{"compound": "Zn2PbO4", "space_group": "#227", "method": "HSE12", "min. optical phonon freq. at Γ (imag. as negative) [1/cm]": 104.4}
{"compound": "SrEuCu2As2", "space_group": "#164", "method": "PET-OMat-S (machine-learned potential)", "formation energy from the elements [eV/atom]": -0.82}
{"compound": "HfSe2", "space_group": "#70", "method": "LDA", "remark": "doubtful: it includes the strain energy of another functional's geometry", "formation energy from the elements [eV/atom]": -1.27}
{"compound": "BaSr2Mg2O5", "space_group": "#12", "method": "r2SCAN", "remark": "without LO-TO splitting", "top zone-centre optical mode [1/cm]": 494}
{"compound": "ordered AuIn0.5Ga0.5Te2", "space_group": "#1", "method": "r2SCAN+D3(BJ)", "remark": "doubtful", "hole effective mass (harmonic mean over directions) [m₀]": 0.692}
{"compound": "hexagonal MoP", "system": "+2% (11-20) biaxial strain", "method": "HISS", "min. optical phonon freq. at Γ (imag. as negative) [1/cm]": 408.4}
{"compound": "Mg2ZrCu", "space_group": "#123", "method": "EAM (force field)", "V/N [A^3/atom]": 19.2}
{"compound": "C49 HfGe2", "method": "r2SCAN", "min. optical phonon freq. at Γ (imag. as negative) [1/cm]": 77.56}
{"compound": "CuCNS", "space_group": "P63mc", "system": "-1% biaxial strain in the (10-10) plane", "lab value": "unstrained CuCNS (β, 2H, P63mc): a = 3.856, c = 10.97 Å (single crystal, X-ray diffraction); unstrained CuCNS (phase not stated): density 2.85 g/cm³ (288 to 298 K)", "method": "r2SCAN", "unit cell dimension c [Å]": 10.80, "density ρ [g/cm^3]": 3.000, "average nearest-neighbor distance [Å]": 1.465, "shortest Cu–neighbor distance in the first coordination shell [Å]": 1.877, "longest Cu bond length in the first coordination shell [Å]": 1.877, "lattice strain perpendicular to the (10-10) planes [%]": 1.235}
{"compound": "CsNaSeF6", "space_group": "#149", "system": "-1% (0001) biaxial strain", "method": "r2SCAN+D3(BJ)-ATM", "mean high-frequency relative permittivity": 2.091, "polarization-averaged long-wavelength refractive index": 1.446, "optical birefringence (extraordinary minus ordinary)": -0.002}
{"compound": "CdTe", "space_group": "#156", "lab value": "CdTe (cubic, F-43m): band gap 1.45 eV", "method": "PBE0+SOC", "calculated band gap Eg [eV]": 1.94}
{"compound": "rock-salt TaO", "system": "at the lattice parameters of TaC", "method": "r2SCAN", "remark": "without LO-TO splitting", "top zone-centre optical mode [1/cm]": 203}
{"compound": "ordered CsTa0.5Nb0.5O3", "space_group": "#160", "method": "LDA", "V/N [A^3/atom]": 13.9}
{"compound": "hexagonal NbSi2", "method": "r2SCAN", "density of states within about 0.2 eV of the Fermi energy [states/eV per atom]": 0.347}
{"compound": "In2Al2N3As", "space_group": "#6", "system": "-3% biaxial strain in (001), no Poisson relaxation", "method": "r2SCAN+SOC", "calculated band gap Eg [eV]": 0.00}
{"compound": "Cu2HgSnSe3Te", "space_group": "#8", "method": "r2SCAN", "remark": "without LO-TO splitting", "top zone-centre optical mode [1/cm]": 221}
{"compound": "Ta2MoCu6Al3", "space_group": "#65", "method": "vdW-DF3-opt1", "V/N [A^3/atom]": 13.4}
{"compound": "Ca2Fe2Ge2C", "space_group": "#12", "method": "PET-OMat-S (machine-learned potential)", "min. optical phonon freq. at Γ (imag. as negative) [1/cm]": 116.8}
{"compound": "ordered NaMg0.5Zn0.5BN2", "space_group": "#21", "method": "RPA@r2SCAN", "remark": "doubtful: the cell and its end members may not have kept one structure", "E_mix (ref. NaMgBN2 and NaZnBN2, both I-4m2) [meV/atom]": 4.183}
{"compound": "Pd7Ga", "space_group": "#225", "method": "SOGGA", "density of states within about 0.2 eV of the Fermi energy [states/eV per atom]": 1.326}
{"compound": "Ga2AlBN4", "space_group": "P-42m", "method": "DD-r2SCANH", "calculated minimum direct band gap [eV]": 4.750}
{"compound": "Ca2AgAs", "space_group": "#225", "method": "PBEsol", "arithmetic mean of the Voigt and Reuss shear moduli [GPa]": 30.68, "modulus of elasticity (Hill average) [GPa]": 76.60, "single-crystal elastic constant C11 [GPa]": 100.8, "single-crystal elastic constant C12 [GPa]": 25.72, "single-crystal elastic constant C44 [GPa]": 26.79, "ν_VRH": 0.248}
{"compound": "Zr4NiSn", "space_group": "#97", "system": "at the lattice parameters of Zr4NiGe", "method": "r2SCAN", "average nearest-neighbor distance [Å]": 2.782, "mean distance d_avg of the 10 nearest atoms from the Sn site [Å]": 2.799}
{"compound": "SrLaZn2Sb2", "space_group": "#164", "method": "LDA", "V/N [A^3/atom]": 25.4}
{"compound": "tetragonal zircon BiVO4", "system": "uniaxial ε_[100] = +1.6%, ε⊥ = 0", "method": "HSE06", "min. optical phonon freq. at Γ (imag. as negative) [1/cm]": -34.08}
{"compound": "ZrCoPtZn", "space_group": "#216", "system": "at the lattice parameters of ZrCoNiZn", "method": "PBEsol", "magnetic moment per atom [μB/atom]": 0.20}
{"compound": "CdIn4P4Se", "space_group": "#160", "method": "HSE06", "calculated band gap Eg [eV]": 1.21}
{"compound": "ZrSeTe", "space_group": "#12", "method": "rVV10", "density of states within about 0.2 eV of the Fermi energy [states/eV per atom]": 0.162}
{"compound": "ordered Ga0.5Al0.5N", "space_group": "#31", "system": "-3% (001) biaxial strain", "lab value": "Ga0.5Al0.5N (alloy, P63mc): electron mobility 74 cm²/(V s) (film, 4.4e+18 carriers per cm³, n-type, Si-In co-doped); Ga0.5Al0.5N (alloy, wurtzite, P63mc): hole mobility 2.7 cm²/(V s) (film, 2.2e+17 carriers per cm³, p-type, Mg-doped, on AlN/sapphire template)", "method": "PBEsol on HSE06 bands with spin–orbit coupling", "orientation-averaged electron mobility at 300 K [cm²/Vs]": 821.9, "mean electron mobility in the plane of strain at 300 K [cm²/Vs]": 830.4, "mobility of electrons along the normal to the strained plane at T = 300 K [cm²/Vs]": 804.7, "μh (300 K, directional average) [cm²/Vs]": 77.89, "μp (∥ strained plane, avg., 300 K) [cm²/Vs]": 97.83, "hole mobility μh normal to the plane of strain at 300 K [cm²/Vs]": 37.99}
{"compound": "ordered SnSe1.25S0.75", "space_group": "#8", "method": "SCAN", "remark": "doubtful: it includes the strain energy of another functional's geometry", "E_mix (ref. SnS2 and SnSe2, both Fd-3m) [meV/atom]": 5.017}
{"compound": "C2Cl4S2", "space_group": "#14", "system": "P = 1.5 GPa", "method": "r2SCAN+D3(BJ)", "V/N [A^3/atom]": 19.8}
{"compound": "Ar", "space_group": "#223", "lab value": "Ar (fcc, Fm-3m): band gap 14.15 eV", "method": "HSE06+D3", "calculated band gap Eg [eV]": 9.96}